Task: estimate the r²SCAN+rVV10 result for the etch step (*N)ZrF3 + HF(g) + H2O(g) → *NH + H2O(g) + ZrF4(g) (HF breaking the last Zr-N back bond, with H2O as the proton's relay; once the site has reacted with 2 HF; Zr in place of the reacting Si atom; the site also has a dative bond to *NH2) on β-phase Si3N4 (0001) surface functionalized with NH2 at 6.0 groups/nm² and NH at 6.0 groups/nm² (1.50 nm² cell).
Answer: bond length d_N–H in the product for the bond formed in the reaction 1.01 Å